First-principles data

We ran DFT (PBE) on hexagonal MnTe ((0001) biaxial strain, ε = +0.8%) (remark: doubtful) and found that its average DOS within approximately ±0.2 eV of the Fermi level is 0.135 states/eV per atom.